DFT results

Within HSE06, on the structure from r2SCAN+U, of the electrons alone, at long wavelengths, RbNa₂CrO₄ (rubidium sodium chromium oxide) (#11) is found to have a refractive index of 1.645 and a birefringence of 0.032.